Simulation summary

formula & case & functional & remark & smallest Al-to-F distance r_min [Å] & mean per-bond change in bond vector at large distances from the dopants [Å] \\
\hline
freestanding (001)-oriented ZrO2 thin film 6 cation layers thick, cut from the ferroelectric orthorhombic Pca2_1 phase & polar axis c, 1×2 cell, with 2 × (OH⁻ added on the positive face and H⁺ added on the negative face), doped with 1 Al for Zr and 1 F for O per 53 Å² cell, dopants in the outermost cation layer at the polarization's negative face & r2SCAN+rVV10 & not checked against measurements & 3.73 & 0.01 \\